DFT results

Formula, Symmetry, Case, Functional, Remark, Result
"Nb(NtBu)(NEt2)3 adsorbed on hydroxylated α-Al2O3(0001), with 15.3 bridging OH per nm²", -, "adsorbed without dissociation, 0.73/nm²", r2SCAN+rVV10, -, surface distortion energy 0.03 eV; deformation energy of the adsorbate 0.16 eV; adsorbate-surface interaction energy E_int at the adsorbed geometry -1.37 eV; nonlocal vdW term of the adsorption energy -0.95 eV
"H atom transfer from adsorbed CH₃CH(CH₃)CH(CH₃)CH₃ to the Al-terminated RuAl(100) surface, leaving CH₃CH(CH₃)C(CH₃)CH₃*", -, -, RPBE//rev-vdW-DF2, not checked against measurements, reaction energy with each species adsorbed separately 0.65 eV
amorphous indium gallium zinc oxide with an atomic ratio of In:Ga:Zn = 1:1:4, -, "Zn atom (bonded to 4 O; 3.27 Å from the defect) at an O vacancy holding one H (charge +1; as H on metal; the missing O was bonded to 1 Ga and 2 Zn; nearest metals Zn at 1.9 Å, Ga at 1.9 Å, Zn at 2.3 Å, Zn at 3.5 Å and In at 3.6 Å)", DFT-r2SCAN, "not checked against measurements; a learned potential made the glass; without the cell's charged background, about 0.2 eV higher per unit of positive charge; with the core hole its sign may differ", "Zn 1s XPS binding energy shift (initial-state approximation) referenced to the mean of all Zn sites in the defect-free film -0.18 eV; initial-state contribution to the Zn 1s binding energy shift, referenced to the same atom with no defect present -0.03 eV"
monoclinic ZrO2, P21/c, "Rh on Zr's site, in its lowest form at each charge", DD-r2SCAN, not checked against measurements, "lowest principal value of the force dipole tensor at defect charge q = -3, Fermi level at the top of the valence band (positive when it dilates the crystal) -1.3 eV; intermediate principal value of the force dipole tensor (elastic dipole, positive for dilation of the crystal) in the -3 charge state, E_F at the valence band top 11.1 eV; largest principal value of the elastic dipole tensor in charge state -3 with the Fermi level at the VBM (positive for lattice expansion) 17.9 eV"
bilayer of a-Al₂O₃ on top of a-Si₃N₄, -, Al atom (bonded to 4 O at 1.76 to 1.78 Å; 5.1 Å into the amorphous Al2O3 from the interface) in a stack, PBEsol ΔSCF on HSE06 geometries, atoms' shifts narrowly missed their lab check; one small model of the interface; the frozen core made Al's shifts 12% off in test molecules, "E_B − ⟨E_B⟩ for Al 2p (average taken inside the amorphous Al₂O₃) -0.04 eV; Al 2p BE shift due to initial-state effects, relative to the average BE inside the a-Al₂O₃ layer -0.01 eV; screening contribution to the Al 2p binding energy shift relative to the average in the amorphous Al₂O₃ interior -0.03 eV"
gas-phase ion-pair formation e⁻ + GaMe2(OSiMe3) → GaMe(OSiMe3)⁺ + CH3⁻ + e⁻, -, -, B2GP-PLYP-D3(BJ)//ωB97X-D3(BJ), not checked against measurements, thermochemical threshold at 0 K 9.43 eV
zinc-blende GaP, "F4̄3m, no. 216", "(N_P + Hᵢ) complex, ground-state configuration in each charge state", DFT-HSE06, not checked against measurements, "relaxation volume of the defect with charge -1, electron chemical potential at the VBM -19.4 Å^3; relaxation volume (charge state -1, electron reservoir at the CBM) -16.2 Å^3; (dE_f/dε_∥)_min over orientations, (001) biaxial strain, tension positive, q = -1, E_F = E_VBM 119 meV/%; upper bound over defect orientations of the formation energy change per unit tensile biaxial strain in the (001) plane, charge -1, Fermi level at VBM 126 meV/%; minimum ∂E_form/∂ε over orientations, uniaxial tension along [110] with lateral relaxation, charge state -1, Fermi level at E_v 52 meV/%; max. dE_f/dε over orientations (uniaxial stress ∥ [110], tensile ε > 0, q = -1, E_F = E_VBM) 71 meV/%"
ZrHfO₄, "P1̄, no. 2", "C_O center, ordered alloy, Wyckoff position 2i with 1 Hf, 2 Zr and 1 O neighbors at an average distance of 2.20 Å", DD-RSH-CAM, -, distance between C and its nearest neighbor Zr in the -2 charge state 2.03 angstrom; off-centre displacement of the C atom at charge -2 0.25 angstrom